Calculated properties

compound & symmetry & case & functional & result \\
\hline
Lu2Cu6ScIn3O12 & P-31m & temperature: 300, grain: 50 & Boltzmann equation in PET-MAD, on a structure that the potential relaxed and DFT didn't & phonon mean free path at 50% cumulative lattice thermal conductivity at 300 K (BTE, machine-learning potential) 123.5 nm; κ_lat (a axis, 300 K, MLIP-BTE) 12.09 W/mK; lattice thermal conductivity along the b axis at 300 K from the Boltzmann transport equation with a machine-learning potential 12.09 W/mK; mean phonon thermal conductivity κ_ph at 300 K and 50 nm grain size from the Boltzmann transport equation with a machine-learned interatomic potential 4.22 W/mK \\
CuLi2O2 & Immm & temperature: 300 & Boltzmann equation in PET-MAD, on a structure that the potential relaxed and DFT didn't & phonon mean free path at 50% cumulative lattice thermal conductivity at 300 K (BTE, machine-learning potential) 26.1 nm; κ_lat (a axis, 300 K, MLIP-BTE) 12.52 W/mK; lattice thermal conductivity along the b axis at 300 K from the Boltzmann transport equation with a machine-learning potential 20.87 W/mK; κ_L along c at 300 K (MLIP-BTE) 13.40 W/mK \\